crystal & space group & method & remark & mixing enthalpy with respect to P21/m LaAlO$_{3}$ and P21/m GaAlO$_{3}$ [meV/atom] \\
\hline
LaGa$_{3}$Al$_{4}$O$_{12}$ & Cm & r2SCAN meta-GGA & doubtful: the cell and its end members may not have kept one structure & 85.88 \\